{"compound": "TiNiSi-type SnPdLa", "system": "r²SCAN meta-GGA geometry, axes labelled c, a, b from longest to shortest", "method": "HSE", "ρ₀λ product along a (constant mean free path approximation) [×10⁻¹⁶ Ω m²]": 26.6, "b-axis ρ₀λ figure of merit in the constant-mean-free-path approximation [×10⁻¹⁶ Ω m²]": 14.6, "resistivity–mean free path product for transport along c, constant-λ approximation [×10⁻¹⁶ Ω m²]": 27.7, "ρλ product (constant mean free path, from the direction-averaged conductivity) [×10⁻¹⁶ Ω m²]": 21.1}
{"compound": "MoSi2-type AlAu2", "system": "r²SCAN geometry", "method": "r²SCAN", "remark": "the lattice has imaginary phonons at 295 K in one or more functionals", "ρ₀λ product along a (constant mean free path approximation) [×10⁻¹⁶ Ω m²]": 9.99, "resistivity–mean free path product for transport along c, constant-λ approximation [×10⁻¹⁶ Ω m²]": 14.1, "ρλ product (constant mean free path, from the direction-averaged conductivity) [×10⁻¹⁶ Ω m²]": 11.1}
{"compound": "Ga5Ta6", "space_group": "P6_3/mmc", "system": "r²SCAN geometry", "method": "GGA-PBEsol", "ρ₀λ product along a (constant mean free path approximation) [×10⁻¹⁶ Ω m²]": 24.5, "resistivity–mean free path product for transport along c, constant-λ approximation [×10⁻¹⁶ Ω m²]": 16.7, "ρλ product (constant mean free path, from the direction-averaged conductivity) [×10⁻¹⁶ Ω m²]": 21.2}
{"compound": "Heusler AlZrPd2", "space_group": "Fm-3m", "method": "RPBE", "remark": "not checked against measurements; the phonons aren't converged; the lattice has imaginary phonons at 295 K in one or more functionals", "resistivity–mean free path product, constant-λ approximation [×10⁻¹⁶ Ω m²]": 11.3}
{"compound": "ordered Mg0.5Cd0.5Ag", "space_group": "Fm-3m", "method": "r²SCAN", "remark": "not checked against measurements", "resistivity–mean free path product, constant-λ approximation [×10⁻¹⁶ Ω m²]": 9.37}
{"compound": "PdSn3", "space_group": "Cmce", "system": "r2SCAN structure, axes b < c < a", "method": "r2SCAN+SOC", "ρ₀λ product along a (constant mean free path approximation) [×10⁻¹⁶ Ω m²]": 18.3, "b-axis ρ₀λ figure of merit in the constant-mean-free-path approximation [×10⁻¹⁶ Ω m²]": 18.6, "resistivity–mean free path product for transport along c, constant-λ approximation [×10⁻¹⁶ Ω m²]": 21.3, "ρλ product (constant mean free path, from the direction-averaged conductivity) [×10⁻¹⁶ Ω m²]": 19.3}
{"compound": "Zr4Al3", "space_group": "P6/mmm", "method": "GGA-PBEsol", "remark": "not checked against measurements", "ρ₀λ product along a (constant mean free path approximation) [×10⁻¹⁶ Ω m²]": 18.9, "resistivity–mean free path product for transport along c, constant-λ approximation [×10⁻¹⁶ Ω m²]": 11.3, "direction-averaged ρ₀λ product (constant mean free path approximation) [×10⁻¹⁶ Ω m²]": 15.4}
{"compound": "SrCu2As2", "space_group": "I4/mmm", "system": "r2SCAN structure", "method": "r2SCAN+SOC", "ρ₀λ product along a (constant mean free path approximation) [×10⁻¹⁶ Ω m²]": 17.7, "resistivity–mean free path product for transport along c, constant-λ approximation [×10⁻¹⁶ Ω m²]": 24.4, "ρλ product (constant mean free path, from the direction-averaged conductivity) [×10⁻¹⁶ Ω m²]": 19.4}